DFT results

| formula | symmetry | system | method | remark | result |
|---|---|---|---|---|---|
| Ir<sub>5</sub>Mo | C2/m, monoclinic | - | PET-OMAD-S (machine-learned potential) | - | volume 14 Å³/atom |
| MoVSi<sub>2</sub>Ge<sub>2</sub> | Aem2, orthorhombic | - | AM05 | doubtful: it includes the strain energy of another functional's geometry | formation energy -0.4 eV/atom |
| Ag<sub>5</sub>Pd | Cmmm, orthorhombic | (010) surface, 12.0 Å thick layer | PBEsol | - | surface energy 1.1 J/m2 |
| MoV<sub>2</sub>O<sub>6</sub> | P4<sub>2</sub>/mnm, tetragonal | (100) surface, 4.7 Å thick layer | r2SCAN+rVV10 | - | ionization energy 5.5 eV |
| Au7Al5 | C2/m | Ag substituting for Au (next to 4 Al and 9 Au), 1 in 21 | r2SCAN | - | lattice constant a 13.44 Å; lattice constant b 3.299 Å; lattice constant c 10.56 Å; mean distance from the doped site to its 13 nearest neighbours 2.942 Å; change in volume per atom -0.090 % |
| CoIr<sub>2</sub> | I4/mmm, tetragonal | (101) surface, 10.3 Å thick layer | HSE06 | - | density of states within about 0.2 eV of the Fermi level 0.633 states/eV per atom; spin polarisation near the Fermi level 1.83 %; largest spin moment on one atom 2.326 μB |
| In<sub>3</sub>Ti<sub>9</sub>O<sub>2</sub> | P-3m1, trigonal | neutral v<sub>O</sub>, 28-atom supercell | r2SCAN | - | mean outward shift of the defect site's first shell of neighbours -0.084 Å; largest shift of a host atom 0.102 Å |
| Al<sub>4</sub>Cu<sub>4</sub>WTa<sub>3</sub> | Cm, monoclinic | neutral v<sub>Ta</sub> (next to 5 Al, 7 Cu, 3 Ta and 1 W), 36-site supercell, all Δμ = 0 relative to the elemental phases | r2SCAN+SOC | doubtful: it includes the strain energy of another functional's geometry | formation energy 3.7 eV |